DFT (r2SCAN) predicts that Ca₃Pt₄Zn (I4/mmm) has a density of electronic states g(E) within roughly 0.2 eV on either side of the Fermi level of 0.307 states/eV per atom. revTPSS predicts that HfFeIrTl (F4̄3m) has a density of electronic states g(E) within roughly 0.2 eV on either side of the Fermi level of 0.316 states/eV per atom and a mean Fermi speed of 2.305 10⁵ m/s. optB88-vdW predicts that Pd₂Cu₂Zn (I4/mmm) has a density of electronic states g(E) within roughly 0.2 eV on either side of the Fermi level of 0.247 states/eV per atom. DFT-PBEsol gives SnPb₂CGe₂ (I4̄m2) a density of electronic states g(E) within roughly 0.2 eV on either side of the Fermi level of 0.288 states/eV per atom, a Voigt–Reuss–Hill shear modulus of 20.80 GPa, a Young's modulus E in the Hill approximation of 55.48 GPa, an elastic constant C11 of 77.48 GPa, an elastic constant C12 of 46.44 GPa and an elastic constant C13 of 44.50 GPa. LAK predicts that Mg₄RhAg (P4/mmm) has a density of electronic states g(E) within roughly 0.2 eV on either side of the Fermi level of 0.270 states/eV per atom. DFT (r2SCAN) gives ZnY₃N (Pm3̄m) a density of electronic states g(E) within roughly 0.2 eV on either side of the Fermi level of 0.713 states/eV per atom, a Voigt–Reuss–Hill shear modulus of 65.33 GPa, a Young's modulus E in the Hill approximation of 156.7 GPa, an elastic constant C11 of 180.1 GPa, an elastic constant C12 of 40.28 GPa and an elastic constant C44 of 62.45 GPa. r2SCAN-L gives LaZnSn₂Si (I4mm) (cell parameters taken from LaZnAl₂Si) a density of electronic states g(E) within roughly 0.2 eV on either side of the Fermi level of 0.433 states/eV per atom. DFT (r2SCAN) gives Cr3Si-type Mo₃Sn (-1.6% equibiaxial strain in (110)) a density of electronic states g(E) within roughly 0.2 eV on either side of the Fermi level of 0.557 states/eV per atom, a total energy per atom referenced to zero strain of 10.89 meV/atom and an avg. in-plane stress (+ = tension) of -6.720 GPa. hybrid DFT (HSE06) gives InGa2AlAs4 (C2/m) a density of electronic states g(E) within roughly 0.2 eV on either side of the Fermi level of 0.299 states/eV per atom. hybrid DFT (HSE06) predicts that NbSnSSe3 (P3m1) has a density of electronic states g(E) within roughly 0.2 eV on either side of the Fermi level of 0.561 states/eV per atom. DFT-PBEsol predicts that IrAg7 (Fm-3m) (+1.5% biaxial strain in the (001) plane) has a density of electronic states g(E) within roughly 0.2 eV on either side of the Fermi level of 0.409 states/eV per atom, a total energy per atom referenced to zero strain of 2.287 meV/atom and an avg. in-plane stress (+ = tension) of 1.417 GPa. DFT-PBEsol gives MoSi₃C₄ (Cm) a density of electronic states g(E) within roughly 0.2 eV on either side of the Fermi level of 0.361 states/eV per atom. WC gives Sc₂S (P4/nmm) a density of electronic states g(E) within roughly 0.2 eV on either side of the Fermi level of 0.810 states/eV per atom. DFT-PBEsol gives CoGeSi (F-43m) a density of electronic states g(E) within roughly 0.2 eV on either side of the Fermi level of 0.432 states/eV per atom, a mean Fermi speed of 6.506 10⁵ m/s, a Voigt–Reuss–Hill shear modulus of 52.01 GPa, a Young's modulus E in the Hill approximation of 140.4 GPa, an elastic constant C11 of 211.4 GPa and an elastic constant C12 of 128.5 GPa. vdW-DF-cx predicts that Ti₃Cu₂Pd (P4/mmm) (cell parameters taken from Ti₃Ir₂Pd) has a density of electronic states g(E) within roughly 0.2 eV on either side of the Fermi level of 1.490 states/eV per atom. DFT (LDA) gives PdAgO₂ (Pmmm) (+2% equibiaxial strain in (001), other strain components zero) a density of electronic states g(E) within roughly 0.2 eV on either side of the Fermi level of 0.448 states/eV per atom and a mean Fermi speed of 3.195 10⁵ m/s.